{"formula": "F at the symmetric [1-210] tilt grain boundary with (10-12) boundary plane in hcp Ru", "case": "Ru-site substitution, d = 1.9 Å from the GB plane, GB area per solute 0.69 nm²", "xc": "r2SCAN meta-GGA", "remark": "this method missed its lab check", "segregation energy from a substitutional site in bulk Ru (negative if bound) [eV]": -0.83}
{"formula": "amorphous indium gallium zinc oxide with an atomic ratio of In:Ga:Zn = 5:1:6", "case": "interstitial H (charge 0; as H on metal; nearest metals Zn at 1.8 Å, Zn at 1.8 Å, Zn at 1.8 Å, In at 2.9 Å and Zn at 3.3 Å)", "xc": "LAK on r²SCAN geometries", "remark": "not checked against measurements; a learned potential made the glass; the structure isn't a minimum in HSE06; this form is never the stable one in HSE06", "standard deviation of the whole ESR pattern from In, Ga and H hyperfine splittings [mT]": 11.2, "standard deviation of the whole ESR pattern from In, Ga and H hyperfine splittings (without the nucleus that adds most) [mT]": 8.4, "participation ratio of the spin (as a share of a cell of about 160 atoms)": 0.084}
{"formula": "Ru2Al3", "sg": "I4/mmm", "case": "0.2 atomic percent excess ruthenium", "xc": "r²SCAN + transition-state theory with r²SCAN vibrations", "remark": "this method missed its lab check on diffusion in compounds; uses lower magnetic states in which it wasn't relaxed; a lower path may exist", "Arrhenius activation energy at 300 °C of the net-transport (not tracer) diffusivity of Ru (in the basal plane) [eV]": 2.36, "log10 of the net-transport (not tracer) diffusivity of Ru in cm²/s at 100 °C (in the basal plane)": -35.7, "log10 of the net-transport (not tracer) diffusivity of Ru in cm²/s at 300 °C (in the basal plane)": -24.5, "log10 of the net-transport (not tracer) diffusivity of Ru in cm²/s at 400 °C (in the basal plane)": -21.4, "prefactor of the net-transport (not tracer) diffusivity of Ru (in the basal plane) [cm²/s]": 0.0002, "activation volume of the net-transport (not tracer) diffusivity of Ru (in the basal plane) [atomic volumes]": 0.45}
{"formula": "surface step CH2C* + O* → CHC* + OH* on the (211) face of rhodium", "xc": "rev-vdW-DF2", "C-H distance in the transition state (breaking bond) [Å]": 1.50, "H-O distance in the transition state (forming bond) [Å]": 1.14, "magnitude of the transition state's imaginary frequency (rigid slab) [cm-1]": 968, "net Bader charge on the adsorbate in the transition state [e]": -0.92, "zero-point correction to the forward barrier [eV]": -0.12}
{"formula": "monoclinic hafnium oxide", "sg": "P21/c", "case": "lithium interstitial (Li(i)), charge 0, spin 1/2, about C1 symmetry, nucleus: O with 4 Hf at 2.12 to 2.28 Å, 2.13 Å from the atom with the most spin", "xc": "r²SCAN on HSE06 geometries", "remark": "this charge is never the stable one; in a test radical the isotropic part was over 25% off the all-electron value", "isotropic ¹⁷O hyperfine coupling a [MHz]": -7.78, "axial ¹⁷O hyperfine coupling b (A∥ = a + 2b) [MHz]": -6.91}
{"formula": "CH3C(ads) on RuSi(110) (CsCl structure type), mixed Ru–Si termination", "case": "surface cell area 0.97 nm²", "xc": "optB88-vdW//rev-vdW-DF2", "remark": "not checked against measurements; a forced packing, past saturation", "mean formation energy per adsorbate (11.3 per nm², against CH4(g) and H2(g)) [eV]": 2.75, "mean formation energy per adsorbate (12.3 per nm², against CH4(g) and H2(g)) [eV]": 3.05}
{"formula": "the gas-phase reaction Ti(NHMe)(OMe)3 → TiH(OMe)3 + HN=CH2", "xc": "PBE0-D3(BJ)", "remark": "not checked against measurements; the saddle lies below the separated products", "activation enthalpy at 298 K (one step) [kJ/mol]": 195.2, "activation entropy at 298 K and 1 bar (one step) [J/(mol K)]": -37}
{"formula": "amorphous SiO2 with 4.1 OH per 100 Å² of surface", "case": "reaction O-H* + Ru(EtCp)(dmpd) → O-Ru(EtCp)* + Hdmpd (Ru(EtCp)(dmpd) = (2,4-dimethylpentadienyl)(ethylcyclopentadienyl)ruthenium) at a full inhibitor layer of bis(dimethylamino)dimethylsilane (bound by SiMe2(NMe2)2 + H* → SiC4H12N* + C2H7N; 2.1 per nm²), less one molecule per cell,, 1.45 nm² supercell", "xc": "rev-vdW-DF2//r²SCAN+rVV10", "remark": "not checked against measurements; from a constrained structure, not a true saddle; one patch of a glass that a learned potential made; the reference layer relaxed to a lower form; the slab has a lower form", "transition-state energy (relative to the separated reactants) [eV]": 0.43, "activation barrier (from the adsorbed state) [eV]": 1.23, "shift of the transition-state energy by the inhibitor (inhibited less uninhibited surface, each at its best site) [eV]": 0.93}
{"formula": "gas-phase dissociative electron attachment e⁻ + Ta(NtBu)(NH2)3 → Ta(NH2)3 + NtBu⁻", "xc": "B2GP-PLYP-D3(BJ)//ωB97X-D3(BJ)", "remark": "not checked against measurements", "thermochemical threshold energy at 0 K [eV]": 6.17}
{"formula": "Si27C18O45H54 supercell representing low-k OSG (SiCOH) with 2 terminal methyls per 3 Si", "case": "one NO molecule, at one supercell's bottleneck, with a closest O–H contact of 2.47 Å and its centre 1.58 Å from the nearest atom of the empty host", "xc": "r²SCAN+rVV10", "remark": "the glass is a bond-switching model; the search can miss sites where the gas takes an electron or reacts", "length of the hop over the barrier [Å]": 3.6, "largest net move of an atom of the glass in the hop over the barrier [Å]": 1.3, "barrier of that single hop from its shallower side (at coarser settings) [eV]": 0.01, "barrier of that single hop from its deeper side (at coarser settings) [eV]": 0.28}
{"formula": "Ni3Sn", "sg": "Pmmn", "case": "in the setting with a < b", "xc": "RPBE", "remark": "not checked against measurements", "Fermi surface area summed over both spins [Å⁻²]": 28.9, "mean Fermi velocity [×10⁵ m/s]": 3.87, "density of states at the Fermi level [states/(eV atom)]": 0.650}
{"formula": "InGaZnO4 in the amorphous state", "case": "O atom (bonded to 1 In, 1 Ga and 1 Zn; 2.73 Å from the defect) at an O vacancy (charge +2; the missing O was bonded to 2 In and 1 Zn; nearest metals In at 2.0 Å, In at 2.1 Å, Zn at 2.8 Å, Zn at 3.5 Å and Ga at 3.6 Å)", "xc": "HSE06 on r²SCAN geometries", "remark": "such values missed their lab check; a learned potential made the glass; includes a lasting rearrangement of the glass; the sign means little, as η is near 1", "quadrupole coupling C_Q of ¹⁷O [MHz]": 3.52}
{"formula": "peroxide state of self-trapped holes (charge +2) in amorphous In-Ga oxide with cation ratio In:Ga = 3:1", "case": "in the few-Å vicinity of a VBM O atom, initially threefold coordinated by In (2.02, 2.05, 2.10 Å)", "xc": "HISS", "remark": "a learned potential made the glass; not checked against measurements, and a related check on crystals missed; one site in one model", "transition level below conduction band (+2/0) [eV]": 1.84, "transition level above valence band (+2/0) [eV]": 1.45}
{"formula": "heavily doped InAs (F-43m) with 3.12% substitution of In by Mg ([Mg] = 5.6×10²⁰ cm⁻³)", "case": "non-SOC calculation, ordered array of charge-neutral dopants, undoped r2SCAN+rVV10 cell parameters", "xc": "TASK on r²SCAN geometries", "remark": "the same calculation in HSE06 missed its lab check", "calculated change in the band gap (undoped host with as many holes in jellium) [eV]": 0.012, "rise of the absorption edge (undoped host with as many holes in jellium) [eV]": 0.376, "optical effective mass (undoped host with as many holes in jellium) [m_e]": 0.462, "unscreened plasma energy (undoped host with as many holes in jellium) [eV]": 1.29}
{"formula": "gaseous SiPhF3", "case": "name: trifluoro(phenyl)silane", "xc": "ωB97M-V without VV10//ωB97X-D3(BJ)", "dipole moment [D]": 3.16}
{"formula": "AlI + F⁻ channel of DEA to gaseous AlFI", "xc": "r²SCAN-D4//ωB97X-D3(BJ)", "remark": "not checked against measurements", "thermochemical threshold energy at 0 K [eV]": 1.68}
{"formula": "the gas-phase dissociation ScCl2Br⁻ → ScCl2 + Br⁻", "xc": "ωB97M-V//ωB97X-D3(BJ)", "remark": "not checked against measurements; unsure, as CCSD(T) disagrees", "dissociation energy at 0 K [eV]": 3.11}
{"formula": "dissociation equilibrium [Ca(H2O)9]²⁺ ⇄ H⁺ + [Ca(OH)(H2O)6]⁺ + 2 H2O in aqueous medium", "xc": "ωB97M-V/SMD//B3LYP-D4 with no outer waters and a literature proton hydration energy", "remark": "this method missed its lab check; the method's mean absolute error on like measurements is 4.1 log units", "pKa at 25 °C": 9.9, "standard Gibbs energy of reaction at 25 °C [kJ/mol]": 56.8}
{"formula": "gas-phase reaction Al(EtCp)(CH3)2 → Al(EtCp)(CH3) + CH3", "xc": "ωB97M-V//PBE0-D3(BJ)", "remark": "not checked against measurements", "reaction enthalpy at 298 K [kJ/mol]": 334.2}
{"formula": "diamond cubic silicon", "case": "substitutional germanium neighboring substitutional zinc (Ge(Si)–Zn(Si)), charge +1, spin 3/2, about C3v symmetry, nucleus: Si with 3 Si at 2.35 to 2.36 Å and 1 Ge at 2.39 Å, 3.95 Å from the atom with the most spin, mean of 3 alike", "xc": "HSE06 hybrid DFT", "remark": "the ground state is unsure; probably depends on the cell's size; sensitive to the k-mesh; the isotropic part lacks core polarization", "principal ²⁹Si hyperfine value (smallest in size) [MHz]": 2.35, "principal ²⁹Si hyperfine value (middle in size) [MHz]": 2.35, "principal ²⁹Si hyperfine value (largest in size) [MHz]": -2.60}
{"formula": "formation of Si(OH)3(NH2) and SiH3(NHSiH3) from Si(OH)2(NH2)(N(SiH3)2) and H2O in aqueous solution", "case": "in pure water, 1 M undissociated molecules, continuum solvation only", "xc": "r²SCAN-D4/SMD//B3LYP-D4", "remark": "checked against only a few measurements", "Gibbs energy of reaction at 25 °C [kJ/mol]": -43.7}
{"formula": "the gas-phase dissociation PMe⁻ → P + CH3⁻", "xc": "ωB97M-V//ωB97X-D3(BJ)", "remark": "not checked against measurements", "dissociation energy at 0 K [eV]": 3.37}
{"formula": "isolated neutral Br–Pt diatomic system", "case": "zero of energy at infinitely separated atoms, lowest electronic state obtained", "xc": "scalar-relativistic ωB97M-V", "remark": "not checked against measurements; lacks spin-orbit coupling, which matters here", "interaction energy (1.8 Å apart) [eV]": 1.357, "interaction energy (2 Å apart) [eV]": -1.944, "interaction energy (2.2 Å apart) [eV]": -2.897}
{"formula": "the aqueous cleavage of the Si-O bond of Si(NHSiH3)2(OH)-OSiH3 (a cluster model of silicon oxynitride) by HF2⁻", "case": "3 further explicit waters, etchant at 1 mol/L, associative path", "xc": "ωB97M-V/C-PCM//B3LYP-D4", "remark": "this method missed its lab check", "Gibbs energy barrier at 25 °C (largest rise from the reactants or any minimum reached first) [kJ/mol]": 51.9, "log10 of the Eyring rate per bond in s⁻¹ (25 °C, 1 mol/L of etchant)": 3.7}
{"formula": "wurtzite-structure GaN with an overall cation-site Sc fraction of 25% and the dopants placed only in every other basal plane", "case": "unstrained Ga36Sc12N48 supercell", "xc": "HSE06 hybrid DFT", "remark": "not checked against measurements", "electromechanical coupling kt² [%]": 4.2}
{"formula": "GeAsSe", "sg": "Pnna", "case": "interstitial Cl", "xc": "r²SCAN+rVV10", "Bader charge of the Cl atom (defect charge +1) [e]": -0.47, "Bader charge of the Cl atom (defect charge -1) [e]": -0.69}
{"formula": "Si vacancy on the Si-terminated C54-TiSi2(111) surface", "case": "ideal cut, with a the shortest axis and c the longest", "xc": "DFT (PBEsol)", "remark": "not checked against measurements; another, rearranged cut of this plane is lower", "effective formation energy (against the bulk, stoichiometric crystal at 300 °C) [eV]": 0.55}
{"formula": "polar orthorhombic Hf0.5Zr0.5O2 (space group 29) with cation-site Be at 3.12% and compensating O vacancies on 1.56% of the O sublattice", "case": "coherently strained (001) film, -2% biaxial, disorder represented by one Zr16Hf15BeO63 quasirandom cell, single ferroelectric domain, 1-axis long, 3-axis parallel to the fluorite-referenced polarization", "xc": "DFT (PBEsol)", "remark": "not checked against measurements", "elastic constant C44 [GPa]": 83, "elastic constant C55 [GPa]": 81, "elastic constant C66 [GPa]": 124}
{"formula": "one Bi atom on suspended single-layer 1H-MoSe2 with two adjacent Se2 double vacancies, each an empty column", "xc": "HSE06+rVV10 on r²SCAN+rVV10 geometries", "remark": "the same calculation in r2SCAN+rVV10 missed its lab check", "binding energy (at its deepest site, against the free atom, positive if bound) [eV]": 3.44, "energy relative to the free atom (at the transition state for passing through) [eV]": -2.12, "energy relative to an adatom on the pristine sheet (at its deepest site) [eV]": -3.05, "energy relative to an adatom on the pristine sheet (at the transition state for passing through) [eV]": -1.73}
{"formula": "the reaction NbCp2* → Nb(Cp)* + (Cp)* on Si-terminated NbSi2(10-12)", "xc": "optB88-vdW//rev-vdW-DF2", "remark": "the same calculation in rev-vdW-DF2 missed its lab check", "activation barrier from the adsorbed reactant [eV]": 0.14}
{"formula": "dangling bond on a silicon atom with two nitrogen and one oxygen nearest neighbors, in the vicinity of the Si2N2O/Si(001) interface", "case": "3.4 Å into the amorphous Si2N2O from interface 2, total charge 0, reaction: Si-H + HF → Si-F + H2", "xc": "r²SCAN + harmonic transition-state theory", "remark": "one path at one site in one model; the reactants have a lower arrangement; only H's modes are counted; no tunnelling; not checked against measurements", "kinetic isotope effect on the forward rate, hydrogen over deuterium (at 125 °C)": 3.3, "kinetic isotope effect on the forward rate, hydrogen over deuterium (at 400 °C)": 2.2}
{"formula": "gas-phase reaction Al(N(CH3)2)2(CH3) → Al(N(CH3)2)(CH3) + N(CH3)2", "xc": "a collision-limit estimate on r²SCAN-D4//PBE0-D3(BJ) with Lindemann falloff", "remark": "not checked against measurements", "log10 of an upper bound on the rate constant in s⁻¹ (300 °C, in 100 Pa of N2)": -12.3}